First-principles data

1. MnTaF8 (Cmmm): r2SCAN+U+rVV10 (remark: the magnetic order is undecided) maximum on-site magnetic moment 3.19 μ_B, μ_0M_s 0.00 T, energy of the lowest non-ferromagnetic order relative to the ferromagnetic state 0.0 meV per magnetic atom
2. PdMgK2F6 (Pmma): r²SCAN maximum on-site magnetic moment 1.42 μ_B, μ_0M_s 0.16 T
3. Ca2NiFeO4 (I4/mmm): r²SCAN maximum on-site magnetic moment 2.86 μ_B, μ_0M_s 0.55 T, energy of the lowest non-ferromagnetic order relative to the ferromagnetic state 19 meV per magnetic atom
4. CeZn2 (Imma): PBE maximum on-site magnetic moment 0.73 μ_B, μ_0M_s 0.18 T, magnitude of the spin polarisation P at the Fermi energy 62 %, energy of the lowest non-ferromagnetic order relative to the ferromagnetic state 9 meV per magnetic atom [lab value: ordered moment 1.5 μB (KHg2 type, for Ce, neutron diffraction)]
5. Li8GdCu (Pmma): r²SCAN (remark: the magnetic order is undecided) maximum on-site magnetic moment 7.20 μ_B, μ_0M_s 0.00 T, magnitude of the spin polarisation P at the Fermi energy 0.0 %, energy of the lowest non-ferromagnetic order relative to the ferromagnetic state -2 meV per magnetic atom
6. EuCaAs2 (P-6m2): r²SCAN maximum on-site magnetic moment 6.70 μ_B, μ_0M_s 0.72 T, magnitude of the spin polarisation P at the Fermi energy 83 %, energy of the lowest non-ferromagnetic order relative to the ferromagnetic state 0.0 meV per magnetic atom
7. InPt2U2 (P4/mbm): r²SCAN maximum on-site magnetic moment 2.17 μ_B, μ_0M_s 0.00 T, magnitude of the spin polarisation P at the Fermi energy 0.0 %
8. WC-type tantalum carbide (P-6m2): r²SCAN maximum on-site magnetic moment 0.26 μ_B, μ_0M_s 0.33 T, magnitude of the spin polarisation P at the Fermi energy 10 %, energy of the lowest non-ferromagnetic order relative to the ferromagnetic state 31.7 meV per magnetic atom
9. MnRbO2 (Pmmn): r2SCAN+U+rVV10 maximum on-site magnetic moment 3.33 μ_B, μ_0M_s 0.00 T, energy of the lowest non-ferromagnetic order relative to the ferromagnetic state -49 meV per magnetic atom
10. NiTl3Cl5 (Cmcm): r2SCAN+U maximum on-site magnetic moment 1.65 μ_B, μ_0M_s 0.00 T, energy of the lowest non-ferromagnetic order relative to the ferromagnetic state -7 meV per magnetic atom
11. Eu2K2OS2 (I4/mmm): PBE maximum on-site magnetic moment 6.58 μ_B, μ_0M_s 0.88 T, magnitude of the spin polarisation P at the Fermi energy 88 %, energy of the lowest non-ferromagnetic order relative to the ferromagnetic state 0.0 meV per magnetic atom
12. FeMn3N (P4/mmm): r²SCAN maximum on-site magnetic moment 3.94 μ_B, μ_0M_s 0.06 T, magnitude of the spin polarisation P at the Fermi energy 38 %, energy of the lowest non-ferromagnetic order relative to the ferromagnetic state -86 meV per magnetic atom